Crystal, System, Method, VBM depth below vacuum [eV]
NiAsS3, sheet, GGA-PBEsol, 4.93
Sb3GaSe2Te4, two-dimensional structure, HSE06@PBE, 5.11